DFT results

[r2SCAN+rVV10] clean (0001) surface of ruthenium, reaction Ru(tmm)(CO)3 → C7H5O3Ru* + H* (by C-H scission; Ru(tmm)(CO)3 = tricarbonyl(trimethylenemethane)ruthenium) at a full inhibitor layer of ethanethiol (bound by EtSH → C2H5S* + ½ H2; 6.3 per nm²), 1.57 nm² supercell (remark: not checked against measurements; a higher saddle may lie on the way; the inhibitors move aside, over an unknown barrier): E_TS − E(separated reactants) = 2.58 eV, energy barrier with respect to the adsorbed state = 3.01 eV, change in transition-state energy due to the inhibitor (inhibited − uninhibited, most favorable site on each) = 6.21 eV
[one-shot HSE06 on r2SCAN+rVV10 orbitals and geometries] vacuum-separated HfO2 (101) slab containing 8 cation planes and constructed from the non-centrosymmetric orthorhombic structure (space group Pca2_1), polarization along c, HF adsorbed on both sides, 1 per side per 36 Å² surface cell (remark: not checked against measurements; sensitive to the arrangement of H; the k-mesh can miss a band edge): ionization energy at the positive polar face = 6.35 eV, ionization potential of the negatively polarized surface = 8.96 eV, E_ea (positively polarised face) = 1.80 eV, E_ea (negatively polarised face) = 4.41 eV, calculated band gap (counting any surface states) = 4.55 eV
[GGA-PBEsol] Mn at the Σ9 (114)[1-10] symmetric tilt grain boundary in bcc Mo, one solute atom per 0.84 nm² (remark: the same calculation in r2SCAN missed its lab check): ΔE_seg for the most stable segregation site, bulk Mo substitutional reference (negative = attractive) = -1.14 eV
[harmonic transition-state theory on rev-vdW-DF2] conversion of adsorbed Ti(NH3)Br to adsorbed Ti(HBr)(NH2) on the N/Ti-terminated TiN(100) surface (remark: this method missed its lab check on barriers; a lower path, on which other bonds change too, may exist): base-10 logarithm of the forward reaction rate constant in s⁻¹ at 200 °C = -11.0, base-10 logarithm of the forward reaction rate constant in s⁻¹ at 300 °C = -6.9, base-10 logarithm of the forward reaction rate constant in s⁻¹ at 400 °C = -4.0, log₁₀ of the backward rate constant k_b (s⁻¹) at 300 °C = 4.4
[r2SCAN+rVV10] bare Si(100) in the p(2×2) buckled-dimer reconstruction, Ti atom (bonded to 4 N, and to 2 Si of the surface) of intact adsorbed Ti(NMe2)4, at a coverage of 0.85/nm² (remark: partly dissociated, with a bond stretched by over 18%): distance from Ti to its nearest bonded N neighbour = 1.93 Å, longest Ti–N bond = 2.27 Å, shortest Ti–Si bond length to the surface = 2.99 Å, d_max(Ti–Si) to the surface = 3.03 Å, height z (z = 0 at the top heavy atom of the adsorbate-free surface) = 2.0 Å
[DD-RSH-CAM] ferroelectric lithium tantalate, substitutional Zn impurity at the Li site (Zn_Li) (remark: a further charge may be stable; this method missed its lab check): max. stable charge state q = 1 e, lowest thermodynamically stable charge state = 0.00 e
[transition-state theory on rev-vdW-DF2//r2SCAN+rVV10] clean (0001) surface of cobalt, reaction Hf(NMe2)4 → C8H23HfN4* + H* (by C-H scission; Hf(NMe2)4 = tetrakis(dimethylamido)hafnium) at a full inhibitor layer of acetic acid (bound by AcOH → C2H3O2* + ½ H2; 6.8 per nm²), less one molecule per cell,, 1.47 nm² supercell, gas pressure 10 Pa (remark: not checked against measurements; an unconfirmed saddle; with estimated vibrations): Arrhenius activation energy of the surface reaction starting from the adsorbed state at 250 °C = 1.58 eV, log10 of the rate constant from the adsorbed state in s⁻¹ at 250 °C = -5.4, log10 of the reaction probability per surface collision at 250 °C = -18.5
[PBEsol ΔSCF on r2SCAN+rVV10 geometries] clean m-ZrO2(-111), C atom (in C2H3O2; bonded to 2 O and C) of reacted acetic acid (split into C2H3O2 (on Zr) and H (on O)), at a coverage of 0.75/nm² (remark: not checked against measurements; other products may be lower; less sure, as electrons probably drifted into a level that the hole pulls down): C 1s CLS vs. the C site with 2 O and one C as bonded neighbors in gas-phase AcOH = -1.42 eV
[ωB97M-V without VV10//ωB97X-D3(BJ)] gaseous TeMe(NCO), name: (isocyanato)(methyl)tellurium (remark: not checked against measurements): electronic contribution to the mean static polarizability = 11.3 Å³
[PBE0-D3(BJ)//ωB97X-D3(BJ)] the gas-phase dissociation IrO2(OH)2 → IrO(OH)2 + O (remark: not checked against measurements): dissociation energy at 0 K = 3.14 eV
[r²SCAN] self-trapped holes (a peroxide at charge +2) in amorphous In-Ga-Zn oxide (In:Ga:Zn = 1:3:2), on atoms within a few Å of an O site at the top of the valence band, originally bonded to Ga at 1.82 Å, Zn at 1.91 Å, Zn at 2.07 Å, Fermi level at the conduction band minimum, against the perfect film (remark: a learned potential made the glass; not checked against measurements, and a related check on crystals missed; one site in one model; the holes would rather be in the valence band): formation energy in charge state +2 = 3.85 eV
[r2SCAN+rVV10] P42/nmc tetragonal HfO2, Ca on 3.12% of cation sites, compensating O vacancies on 1.56% of O sites, Hf31CaO63 SQS supercell, one configuration, matched to the polar phase's (111) plane at +3% biaxial strain, own lowest-energy orientation (remark: not checked against measurements; the tetragonal cell is distorted, and is tetragonal only on average): smallest pseudocubic lattice constant = 5.098 Å, intermediate pseudocubic lattice parameter = 5.138 Å, longest pseudocubic axis = 5.192 Å
[r2SCAN-D4//PBE0-D3(BJ)] the gas-phase reaction CHCCHCCF2 → CHCCHCCF + F (remark: not checked against measurements): enthalpy change for the reaction at 298 K = 445.3 kJ mol⁻¹
[r2SCAN+rVV10] initially bare a-Al2O3 after replacement of 0.9 O/nm² with Cl (2 Cl per O replaced), 1.11 nm² surface cell (remark: a rebuilt layer, which a real surface needn't reach; from a provisional projection; one patch of a glass that a learned potential made): initial-state average ICOHP of the back bonds to O left unbroken, for surface Al that gains 1 added Cl neighbors = -5.87 eV, back-bond strength as mean ICOHP after modification, intact Al–O bonds of surface Al bonded to 1 added Cl = -5.65 eV
[HSE] tetragonal zirconium silicate (ZrSiO4) [I4_1/amd], substitutional F impurity at the O site paired with the H interstitial (F_O–H_i), ground-state configuration in each charge state (remark: the pair may not be bound; not checked against measurements): lowest principal value of the force dipole tensor at defect charge q = +2, Fermi level at the top of the valence band (positive when it dilates the crystal) = -1.7 eV, middle of the three eigenvalues of the elastic dipole P, charge state q = +2, Fermi level pinned at the VBM, P > 0 for expansion = 7.1 eV, largest principal value of the elastic dipole tensor in charge state +2 with the Fermi level at the VBM (positive for lattice expansion) = 13.8 eV
[ωB97M-V without VV10//ωB97X-D3(BJ)] gaseous BMeEt, name: ethyl(methyl)boron (remark: not checked against measurements): electronic contribution to the mean static polarizability = 8.94 Å³